## K2NaBAs2 (C2/m)
r2SCAN with spin–orbit coupling results
valence-band spin splitting Δ_v: 0.00 meV
VB spin-splitting coefficient α: 0.00 eV Å
energy separation of the spin-split conduction bands: 0.00 meV
conduction-band spin-splitting coefficient α: 0.00 eV Å

## FrReF8 (P4/nmm, tetragonal)
r2SCAN with spin–orbit coupling results
valence-band spin splitting Δ_v: 0.00 meV
VB spin-splitting coefficient α: 0.00 eV Å
energy separation of the spin-split conduction bands: 0.00 meV
conduction-band spin-splitting coefficient α: 0.00 eV Å

## BaVF7 (P21/m)
r2SCAN with spin–orbit coupling results
valence-band spin splitting Δ_v: 0.00 meV
VB spin-splitting coefficient α: 0.00 eV Å
energy separation of the spin-split conduction bands: 0.00 meV
conduction-band spin-splitting coefficient α: 0.00 eV Å

## (H3O)C2O2Cl3·5H2O (P-1)
r2SCAN with spin–orbit coupling results
valence-band spin splitting Δ_v: 0.00 meV
VB spin-splitting coefficient α: 0.00 eV Å
energy separation of the spin-split conduction bands: 0.00 meV
conduction-band spin-splitting coefficient α: 0.00 eV Å

## MgInAlO4 (P4122)
r2SCAN with spin–orbit coupling results
valence-band spin splitting Δ_v: 0.00 meV
energy separation of the spin-split conduction bands: 0.00 meV

## Li5NBr2 (Immm, orthorhombic)
r2SCAN with spin–orbit coupling results
valence-band spin splitting Δ_v: 0.00 meV
VB spin-splitting coefficient α: 0.00 eV Å
energy separation of the spin-split conduction bands: 0.00 meV
conduction-band spin-splitting coefficient α: 0.00 eV Å

## Rb3Bi(AsO4)2 (P-3m1, trigonal)
r2SCAN with spin–orbit coupling results
valence-band spin splitting Δ_v: 0.00 meV
VB spin-splitting coefficient α: 0.00 eV Å
energy separation of the spin-split conduction bands: 0.00 meV
conduction-band spin-splitting coefficient α: 0.00 eV Å

## Sc2S2IBr (Pmm2, orthorhombic)
r2SCAN with spin–orbit coupling results
valence-band spin splitting Δ_v: 0.00 meV
energy separation of the spin-split conduction bands: 4 meV